Simulation summary

Within RPBE, asymmetric Σ75 boundary between bcc W grains with (3 4̄ 0) and (2 1̄1 10) boundary planes, misorientation 52.2°, with an interstitial C atom (site ranked 122 of 135 from the most stable by a learned potential, 0.66 solute atoms per nm²) (remark: not checked against measurements) is found to have a solute energy relative to that at its most favourable site in bulk W (negative values indicate a segregation tendency) of -0.32 eV.